r2SCAN+rVV10 predicts that Sn₈Sb₃ in R3̄m has an interband ε2 (0.5 eV) of 166, an interband ε2 (0.75 eV) of 80, an interband ε2 (1 eV) of 75, an interband ε2 (1.25 eV) of 49, an interband ε2 (1.5 eV) of 31 and an interband ε2 (2 eV) of 15.
r2SCAN+rVV10 gives InTeS₂ in R3̄m an interband ε2 (3 eV) of 10 and an interband ε2 (5 eV) of 6.6.
r2SCAN predicts that TiPd₈In₂ in C2/m has an interband ε2 (0.5 eV) of 93, an interband ε2 (0.75 eV) of 60, an interband ε2 (1 eV) of 38, an interband ε2 (1.25 eV) of 34, an interband ε2 (1.5 eV) of 37 and an interband ε2 (2 eV) of 30.
r2SCAN predicts that Mg6AuBi2 in P-62m has an interband ε2 (0.5 eV) of 9.2, an interband ε2 (0.75 eV) of 7.8, an interband ε2 (1 eV) of 14, an interband ε2 (1.25 eV) of 28, an interband ε2 (1.5 eV) of 22 and an interband ε2 (2 eV) of 32.